crystal & symmetry & functional & remark & net magnetic moment μ [μB/atom] \\
\hline
HgFeO$_{2}$ & #70 & PBE+U & - & 0.00 \\
Sc2Co2N3Cl3 & P-6m2 & HSEsol & not the ground state & 0.51 \\